When the AlAs$_2$Ga$_3$Sb$_2$ (010) surface (space group Cm) (8.4 Å thick) is calculated with GGA-PBEsol, the electron affinity is 4.06 eV.
When InGaAl6P4As4 (space group Imm2) is calculated with r2SCAN meta-GGA, the volume is 22.2 A^3/atom.
We ran GGA-PBEsol on the Pd$_3$Te$_2$ (100) surface (space group Cmcm) (5.8 Å thick) and found that its surface energy is 0.70 J/m^2.
We ran r2SCAN meta-GGA on a neutral Cl interstitial in Fr2TaSCl5 (space group I4mm) (36-atom cell) and found that its net spin magnetisation per cell is 1 μB and its maximum spin magnetic moment on a single atom is 0.533 μB.
When the (010) surface of In3AsSb2 (space group C2/m) (8.9 Å film) is calculated with optB88-vdW, the N(E) within ~0.2 eV of E$_F$ is 0.479 states/eV per atom.
We ran GGA-PBEsol on C$_5$Hf$_3$Ti$_2$ (space group Immm) (remark: without LO-TO splitting) and found that its highest optical phonon frequency at Γ is 679 cm⁻¹.
We ran PBEsol+DMFT on γ2-Al$_8$Mn$_5$ and found that its max. long-lived d moment (PM state) is 2.327 μB and its largest unscreened (instantaneous) d-shell local moment is 2.857 μB.
When La2AuAl6Ge4 (space group R-3m) is calculated with PET-OMAD-S (machine-learned potential), the volume is 21.0 A^3/atom.
When an atomically thin sheet of Hf$_4$S$_7$Se (space group Cm) (1-layer-thick film) is calculated with rev-vdW-DF2 (remark: doubtful: it includes the strain energy of another functional's geometry), the formation energy from the elements is -1.66 eV per atom.
When rocksalt calcium selenide (space group Fm$\bar{3}$m) is calculated with r2SCAN meta-GGA, the a-axis lattice constant is 5.943 Å, the ρ$_{calc}$ is 3.767 g/cc, the mean nearest-neighbour distance is 2.972 Å and the mean interatomic distance between calcium and its 6 nearest neighbouring atoms is 2.972 Å. As measured, it has a = 5.92 Å (cF8) and a density of 3.8 g/cm³.
We ran PET-OMat-S (machine-learned potential) on Nb$_4$Ni$_3$PtSi$_8$ (space group I$\bar{4}$2m) and found that its speed of sound (shear waves, polycrystal) is 3.374 km/s and its Debye temperature derived from elastic moduli is 460.9 K.
We ran HSE06+D3(BJ) on an atomically thin sheet of Te$_6$VZr$_2$ (space group C2/m) (1-layer-thick film) and found that its work function Φ is 5.50 eV.
When Au substituting for Co in L12 TiCo3 (space group Pm-3m) (1 in 24) is calculated with GGA-PBEsol (remark: doubtful), the N(E) within ~0.4 eV of E$_F$ is 1.147 states/eV per atom, the spin polarisation of the electronic states near the Fermi level is -48.15 %, the net spin magnetisation per cell is 18.84 μB and the maximum spin magnetic moment on a single atom is 1.052 μB.
We ran r2SCAN meta-GGA on W2FeB2 (space group P4/mbm) and found that its calculated VBM–CBM gap is 0.00 eV.
When Ce substituting for Nb (4-fold site) in gamma-N$_3$Nb$_4$ (25% Ce doping) is calculated with optB88-vdW, the N(E) within ~0.4 eV of E$_F$ is 0.932 states/eV per atom.
When Ga$_4$NP$_3$ (space group Pmm2) is calculated with GGA-PBEsol, the N(E) within ~0.4 eV of E$_F$ is 0.024 states/eV per atom.
When Cu$_3$NiSe$_2$Te$_2$ (space group Cmm2) is calculated with TM, the N(E) within ~0.4 eV of E$_F$ is 0.728 states/eV per atom and the mixing enthalpy with respect to P$\bar{4}$3m Cu$_3$NiTe$_4$ and P$\bar{4}$3m Cu$_3$NiSe$_4$ is -7.388 meV atom⁻¹.
When a neutral vacant Co site in Co$_2$In$_3$ (space group P$\bar{3}$m1) (cell size N$_{atoms}$ = 30) is calculated with GGA-PBEsol (remark: doubtful), the net spin magnetisation per cell is 2.032 μB.
When Ba$_2$F$_6$Ni (space group P$\bar{3}$m1) is calculated with DD-PBE0, the calculated VBM–CBM gap is 9.39 eV.
When Co substituting for Pt in Fe$_2$Pt (space group Fd$\bar{3}$m) (1 out of 8) is calculated with r2SCAN meta-GGA, the a-axis lattice constant is 6.756 Å, the ⟨d$_{NN}$⟩ (dopant site, 16-fold coordination) is 2.809 Å and the per-atom volume change ΔV/V$_0$ is -0.957 %.
When I substituting for S in 1T-tantalum disulfide (space group P$\bar{3}$m1) (5.56% I doping) is calculated with TASK, the N(E) within ~0.4 eV of E$_F$ is 0.266 states/eV per atom.
We ran r2SCAN meta-GGA on Hg substituting for Al in AlC$_2$Ta$_3$ MAX phase (25% Hg doping) and found that its a-axis lattice constant is 3.100 Å, its length of lattice vector c is 19.32 Å, its ⟨d$_{NN}$⟩ (dopant site, 12-fold coordination) is 3.064 Å and its per-atom volume change ΔV/V$_0$ is 1.477 %.
We ran SCAN0 on Bi substituting for Cd in CaCdK$_2$Sb$_2$ (space group P$\bar{4}$m2) (1 out of 4) and found that its net spin magnetisation per cell is 1 μB and its maximum spin magnetic moment on a single atom is 0.170 μB.
When Cl$_4$CuLi$_3$ (space group R3m) is calculated with MACE-MPA-0 (machine-learned potential), the isotropic shear modulus μ (Hill approximation) is 9.26 GPa, the Hill Young's modulus E$_H$ is 24.84 GPa, the elastic stiffness constant C$_{11}$ is 42.29 GPa, the elastic stiffness constant C$_{12}$ is 21.76 GPa, the elastic stiffness constant C$_{13}$ is 15.62 GPa and the elastic stiffness constant C$_{33}$ is 43.86 GPa.